Simulation summary

According to GGA-PBEsol, tetragonal Ge2HfO8Zr in I-4m2, tetragonal (biaxially strained by -1.5% in the (001) plane) has a lowest optical phonon frequency at Γ (imaginary shown as negative) of 65.66 cm-1, an average high-frequency dielectric constant of 4.414, a directionally averaged long-wavelength refractive index of 2.101 and a linear birefringence (e-ray index minus o-ray index) of 0.105. At the PBE0 level, ilmenite-type SnMnO3 in R-3 shows a net spin moment of 0.00 μB per atom.